Crystal	Space group	Case	Method	Hole deformation potential Ξ$_{h}$ [eV]
Mg$_{3}$SeS$_{2}$	No. 164	temperature: 600, bands: hse06, carriers: holes, doping: 19	strained cells' levels (r²SCAN, without spin-orbit coupling)	3.9
Al$_{4}$SiC$_{4}$	No. 62	temperature: 900, bands: hse06, carriers: holes, doping: 19	strained cells' levels (r²SCAN, without spin-orbit coupling)	4.5
ordered Hg$_{0.5}$Zn$_{0.5}$Te$_{0.25}$S$_{0.75}$	No. 5	-	strained cells' levels (r²SCAN, without spin-orbit coupling)	2.8
SrSCl	No. 71	-	strained cells' levels (r²SCAN, without spin-orbit coupling)	1.4
ordered Mg$_{0.4}$Cd$_{0.6}$Te$_{0.2}$S$_{0.8}$	No. 119	-	strained cells' levels (r²SCAN, without spin-orbit coupling)	3.4
Li2SnS3	Cc	-	strained cells' levels (r²SCAN, without spin-orbit coupling)	1.8
Ca6Sn2NF	Fm-3m	-	strained cells' levels (r²SCAN, without spin-orbit coupling)	3.9
wolframite-type TaScO$_{4}$	No. 13	-	strained cells' levels (r²SCAN, without spin-orbit coupling)	2.6
chalcopyrite GaLiTe$_{2}$	-	-	strained cells' levels (r²SCAN, without spin-orbit coupling)	1.1
RhBiO$_{3}$	No. 62	-	strained cells' levels (r²SCAN, without spin-orbit coupling)	2.4
Mg2HgTe3	Cc	-	strained cells' levels (r²SCAN, without spin-orbit coupling)	1.5
ReTe2	P-1	-	strained cells' levels (r²SCAN, without spin-orbit coupling)	3.0